Q: What does transition-state theory on rev-vdW-DF2//r2SCAN+rVV10 give for the reaction Y(MeCp)3 → C18H20Y* + H* (by C-H scission, on the surface's metal atoms; Y(MeCp)3 = tris(methylcyclopentadienyl)yttrium) at a full inhibitor layer of aniline (bound by aniline → C6H6N* + ½ H2; 4.5 per nm²) on clean TiN(100) surface (1.78 nm² cell, gas at 10 Pa) (remark: not checked against measurements; a higher saddle may lie on the way; a product has no bond to the surface, and might desorb; from a constrained structure, not a true saddle; other bonds change too; with estimated vibrations)?
A: The log10 of the back-reaction rate constant in s⁻¹ at 250 °C is -2.3.

Q: What does transition-state theory on r2SCAN+rVV10 give for the reaction C5H14NSi* → CH3* + C4H11NSi* at a full inhibitor layer of (dimethylamino)trimethylsilane (bound by SiMe3(NMe2) → SiC5H14N* + H*; 2.7 per nm²) on clean CoSi2(111) surface with Si-Co-Si trilayer termination (1.10 nm² cell) (remark: this method missed its lab check on layers' densities and losses; the products may lie far above their lowest places; with estimated vibrations)?
A: The log10 of the back-reaction rate constant in s⁻¹ at 250 °C is -9.0.

Q: What does transition-state theory on rev-vdW-DF2//r2SCAN+rVV10 give for the reaction MoOCl4 → MoOCl3* + Cl* at a full inhibitor layer of aniline (bound by aniline → C6H6N* + ½ H2; 2.7 per nm²), less one molecule per cell, on W(110) (clean surface) (1.48 nm² cell, gas at 10 Pa) (remark: not checked against measurements; from a constrained structure, not a true saddle; with estimated vibrations)?
A: The log10 of the back-reaction rate constant in s⁻¹ at 400 °C is 9.5.

Task: estimate the transition-state theory on optB88-vdW//r2SCAN+rVV10 result for the reaction O-H* + HfCl4 → O-HfCl3* + HCl at a full inhibitor layer of (dimethylamino)trimethylsilane (bound by SiMe3(NMe2) + H* → SiC3H9* + C2H7N; 2.5 per nm²) on (101) surface of α-cristobalite SiO2 with 4.9 single Si-OH groups per nm² (1.63 nm² cell, gas at 10 Pa) (remark: not checked against measurements; from a constrained structure, not a true saddle; the true top may be higher; with estimated vibrations).
Answer: log10 of the back-reaction rate constant in s⁻¹ at 250 °C 12.1

Task: estimate the transition-state theory on rev-vdW-DF2//r2SCAN+rVV10 result for the reaction MoO2(acac)2 → C10H13MoO6* + H* (by C-H scission, on the surface's metal atoms; MoO2(acac)2 = bis(acetylacetonato)dioxomolybdenum) on bare cubic TaN(100), distorted (1.54 nm² cell, gas at 10 Pa) (remark: this method missed its lab check on sticking probabilities; crowded by its periodic images; its electronic state is in doubt; other bonds change too; the ideal slab's distortion is peculiar to this cell).
Answer: log10 of the back-reaction rate constant in s⁻¹ at 250 °C 9.9

Task: estimate the transition-state theory on rev-vdW-DF2//r2SCAN+rVV10 result for the reaction O-H* + SiMe2(NMe2)2 → O-SiMe2(NMe2)* + HNMe2 (SiMe2(NMe2)2 = bis(dimethylamino)dimethylsilane) on amorphous Al2O3 with 7.2×10¹⁴ OH/cm² (1.11 nm² cell, gas at 10 Pa) (remark: this method missed its lab check on sticking probabilities; one patch of a glass that a learned potential made; the slab has a lower form).
Answer: log10 of the back-reaction rate constant in s⁻¹ at 250 °C 4.0

Task: estimate the transition-state theory on optB88-vdW//r2SCAN+rVV10 result for the reaction C3H9Si* → CH3* + C2H6Si* at a full inhibitor layer of (dimethylamino)trimethylsilane (bound by SiMe3(NMe2) → SiC3H9* + C2H6N*; 1.1 per nm²) on (0001) face of ruthenium with atomic oxygen adsorbed in one of every four hcp hollows (2×2 periodicity) (1.76 nm² cell) (remark: r2SCAN+rVV10 missed its lab check on layers' densities and losses; the products may lie far above their lowest places; with estimated vibrations).
Answer: log10 of the back-reaction rate constant in s⁻¹ at 250 °C 11.9

Q: What does transition-state theory on HSE06-D3(BJ)//r2SCAN+rVV10 give for the reaction MoO2Cl2 → MoO2Cl* + Cl* on La2O3(0001) (hexagonal, hydroxylated, 10.0 OH/nm²) (1.20 nm² cell, gas at 10 Pa) (remark: r2SCAN+rVV10 missed its lab check on sticking probabilities; a higher saddle may lie on the way; an unconfirmed saddle; other bonds change too; the product is barely a minimum; the slab has a lower form; the surface has many forms, and lower ones may exist; with estimated vibrations)?
A: The log10 of the back-reaction rate constant in s⁻¹ at 250 °C is 12.2.

Task: estimate the transition-state theory on optB88-vdW//r2SCAN+rVV10 result for the reaction C6H5S* + H2O → PhSH + OH* at a full inhibitor layer of benzenethiol (bound by PhSH → C6H5S* + ½ H2; 5.4 per nm²) on bare Cu(111) (1.48 nm² cell, gas at 10 Pa) (remark: r2SCAN+rVV10 missed its lab check on layers' densities and losses).
Answer: log10 of the back-reaction rate constant in s⁻¹ at 250 °C 10.9 and log10 of the probability of reaction per gas-surface collision at 250 °C -9.2

Task: estimate the transition-state theory on rev-vdW-DF2//r2SCAN+rVV10 result for the reaction [C6H6N]* + Hf(OiPr)4 → OiPr* + [C6H6N]Hf(OiPr)3 (Hf(OiPr)4 = tetraisopropoxohafnium) at a full inhibitor layer of aniline (bound by aniline + OH* → C6H6N* + H2O; 4.2 per nm²), less one molecule per cell, on amorphous HfO2 with 6.7×10¹⁴ OH/cm² (1.19 nm² cell, gas at 10 Pa) (remark: not checked against measurements; from a constrained structure, not a true saddle; in the adsorbed product the ligand only bridges to the surface; one patch of a glass that a learned potential made; with estimated vibrations).
Answer: log10 of the back-reaction rate constant in s⁻¹ at 250 °C 10.3

Task: estimate the transition-state theory on HSE06-D3(BJ)//r2SCAN+rVV10 result for the reaction MoO2Br* + H2 → MoHO2* + HBr on amorphous Ta2O5 surface of 4.7 OH/nm² carrying the O-MoO2Br* product of the MoO2Br2 step O-H* + MoO2Br2 → O-MoO2Br* + HBr (1.27 nm² cell, gas at 10 Pa) (remark: not checked against measurements; one patch of a glass that a learned potential made; the precursor's own reaction is doubtful; the slab has a lower form).
Answer: log10 of the back-reaction rate constant in s⁻¹ at 250 °C 8.5, Arrhenius activation energy for desorption of the gaseous product at 250 °C 0.36 eV, log10 of the desorption rate constant of the gaseous product in s⁻¹ at 250 °C 11.3 and log10 of the probability of reaction per gas-surface collision at 250 °C -16.7

Task: estimate the transition-state theory on rev-vdW-DF2//r2SCAN+rVV10 result for the reaction MoO2Cl2 → MoO2Cl* + Cl* at a full inhibitor layer of (dimethylamino)trimethylsilane (bound by SiMe3(NMe2) + H* → SiC3H9* + C2H7N; 2.8 per nm²) on hydroxylated (0001) surface of wurtzite ZnO with 5.6 bridging OH groups per nm² (1.44 nm² cell, gas at 10 Pa) (remark: not checked against measurements; a product has no bond to the surface, and might desorb; a surface atom is drawn up, over an unknown barrier; from a constrained structure, not a true saddle; the polar slab has an unscreened field; the top may be a constrained point on the way into the layer; with estimated vibrations).
Answer: log10 of the back-reaction rate constant in s⁻¹ at 400 °C 4.2

Q: What does transition-state theory on r2SCAN+rVV10 give for the reaction Ru(EtCp)2 → C14H17Ru* + H* (by C-H scission; Ru(EtCp)2 = bis(ethylcyclopentadienyl)ruthenium) at a full inhibitor layer of acetic acid (bound by AcOH + OH* → C2H3O2* + H2O; 4.1 per nm²) on amorphous MoO3 with 4.1 OH per nm² (a model of molybdenum's native oxide) (1.46 nm² cell, gas at 10 Pa) (remark: not checked against measurements; a structure isn't fully relaxed; one patch of a glass that a learned potential made; other bonds change too; the reference layer relaxed to a lower form; with estimated vibrations)?
A: The log10 of the back-reaction rate constant in s⁻¹ at 250 °C is 8.7.

Q: What does transition-state theory on r2SCAN+rVV10 give for the reaction Co(C5H5)* + H2 → CoH(C5H5)* + H* (with that H on an atom that held the fragment) on amorphous Si3N4 with 4.3 NH2 and 4.3 NH per nm², carrying the product of N-H* + CoCp2 → N-Co(C5H5)* + CpH (1.16 nm² cell, gas at 10 Pa) (remark: not checked against measurements; its edge-sharing tetrahedra may be unusually reactive; one patch of a glass that a learned potential made; the precursor's own reaction is doubtful; the reference surface relaxed to a lower form; the slab has a lower form)?
A: The log10 of the back-reaction rate constant in s⁻¹ at 250 °C is 4.7.

Q: What does transition-state theory on r2SCAN+rVV10 give for the reaction N-H* + MoOCl4 → N-MoOCl3* + HCl on Si(100)-2×1 fully covered by H–Si–Si–NH2 dimers with the same orientation along the row (1.18 nm² cell, gas at 10 Pa) (remark: this method missed its lab check on sticking probabilities; the adsorbed by-product has given its proton to another atom; the path was followed in a higher electronic state)?
A: The log10 of the back-reaction rate constant in s⁻¹ at 250 °C is 5.4.

Q: What does transition-state theory on optB88-vdW//r2SCAN+rVV10 give for the reaction Ru(tmm)(CO)3 → C7H5O3Ru* + H* (by C-H scission; Ru(tmm)(CO)3 = tricarbonyl(trimethylenemethane)ruthenium) on Rh(111) (clean surface) (0.99 nm² cell, gas at 10 Pa) (remark: r2SCAN+rVV10 missed its lab check on sticking probabilities; its electronic state is in doubt; other bonds change too; r2SCAN+rVV10's magnetism here may be an artefact)?
A: The log10 of the back-reaction rate constant in s⁻¹ at 250 °C is 6.4 and the log10 of the probability of reaction per gas-surface collision at 250 °C is 0.0.